langasite-type BNGS, V_Nb⁰ center, Nb-rich regime by r²SCAN => formation energy 15.09 eV
TiCoP [Pnma], V_Co⁰ center, Co-rich regime by r²SCAN => formation energy 1.47 eV
Y2Ir3Si5 [Ibam], V_Ir⁰ center, 4a site (0, 0, 0.25), Ir-rich conditions by r²SCAN => formation energy 2.91 eV
Ba3Ge4 [Cmmm], V_Ba⁰ center, under Ba-rich conditions, 4j site with fractional coordinates 0, 0.34, 0.5 by r²SCAN => formation energy 2.50 eV
rhombohedral beta-copper(I) thiocyanate, V_S⁰ center, S-rich regime by r²SCAN => formation energy 1.26 eV
Zr2ON2 [P1], neutral Zr vacancy, site 1a at 0.0 0.5 0.49, Zr-rich by r²SCAN => formation energy 9.42 eV
cubic perovskite BaNbO3 [Pm-3m], V_O⁰ center, O-rich regime by r²SCAN => formation energy 6.78 eV
Zr4TaN4 [I4/m], neutral N vacancy, N-rich by r²SCAN => formation energy 3.80 eV
molybdenum borocarbide [Cmcm], V_C⁰ center, C-rich regime by r²SCAN => formation energy -0.02 eV
6H-Ba3CaIr2O9 [C2/c], V_O⁰ center, 8f (0.23, 0.26, 0.25), under oxygen-rich growth conditions by r²SCAN => formation energy 2.97 eV
GaMo4Te4Se4 [F-43m], V_Mo⁰ center, Mo-rich regime by r²SCAN => formation energy 2.18 eV
Ca6HfO8 [Fm-3m], V_O⁰ center, 24e (0.22, 0, 0), O-rich environment by r²SCAN => formation energy 7.20 eV